DFT results

rhombohedral TiSiC2 (R3m), +1% biaxial strain in the (0001) plane | HSE | calculated band gap E_g: 1.8 eV
NbRu2Ti (Fm-3m) | vdW-DF-cx | D(E) averaged from about 0.2 eV below to about 0.2 eV above E_F: 1.040 states/eV per atom | average band velocity magnitude at E_F: 3.078 10⁵ m/s
monoclinic Ac4N2Se3 (C2/m) | HSE (remark: doubtful: it relaxed to a cell whose proportions differ from the given one's by over 8%) | calculated lowest direct band-gap energy E_dir: 2.303 eV | reciprocal of the direction-averaged inverse hole effective mass: 1.163 m0
trigonal AlB7N8 (P3m1), +1% biaxial strain in the (0001) plane | PET-OMat-S (machine-learned potential) | energy difference ΔE with respect to the unstrained lattice: 3.491 meV atom⁻¹ | average of the two in-plane principal stresses (tension taken as positive): 8.368 GPa
trigonal KSi (P3m1) | r2SCAN+D3(BJ) | D(E) averaged from about 0.2 eV below to about 0.2 eV above E_F: 0.303 states/eV per atom | average band velocity magnitude at E_F: 3.260 10⁵ m/s
tetragonal BaCu2P2 (P4/nmm) | OFR2 | atomic volume: 18 Å³/atom
rhombohedral Cd4SSeTe2 (R3m) | HSE | length of lattice vector a: 4.445 angstrom | cell parameter along the c axis: 43.65 angstrom | mass per unit volume: 5.441 g/cc | average nearest-neighbor distance: 2.679 angstrom | d_min(Se–first shell): 2.652 angstrom | longest Se–neighbour distance in the first coordination sphere: 2.695 angstrom
cubic NaAg3TiS4 (P-43m) | r²SCAN (remark: without LO-TO splitting) | top zone-centre optical mode: 382 1/cm
trigonal NaLiH6PtO6 (P3) | HSE06+D3 | atomic volume: 8 Å³/atom
trigonal ScKTe2 (P-3m1) | GGA-PBEsol (remark: without LO-TO splitting) | top zone-centre optical mode: 246 1/cm
orthorhombic Ca3CdO4 (Pmmm) | GGA-PBEsol | shear modulus (VRH average): 70.01 GPa | modulus of elasticity (Hill average): 176.2 GPa | ν_VRH: 0.258 | aggregate compressional wave velocity V_P: 6.820 km s⁻¹ | polycrystalline transverse sound velocity: 3.894 km s⁻¹
monoclinic Sr2YLuAg2Se6 (Cm) | PET-MAD-S 1.6 (machine-learned potential) | polycrystalline transverse sound velocity: 2.053 km s⁻¹ | Θ_D (elastic): 230.3 K
tetragonal Ga4P2AsSb (I-42m) | r²SCAN | mass per unit volume: 4.888 g/cc | average nearest-neighbor distance: 2.431 angstrom | length of lattice vector a: 5.672 angstrom | cell parameter along the c axis: 11.35 angstrom | mean distance d_avg of the 4 nearest atoms from the Ga site: 2.459 angstrom
cubic Cu7Ag (Fm-3m) | HSE12s | minimum optical phonon frequency ω_min at the Γ point (imaginary modes negative): 82.98 1/cm
rhombohedral Ni3Zn3Si (R-3m) | r2SCAN+rVV10 | ΔH_f: -0.2 eV atom⁻¹
monoclinic MgCdVO4 (Cm) | HSE12 (remark: doubtful) | reciprocal of the direction-averaged inverse hole effective mass: 2.196 m0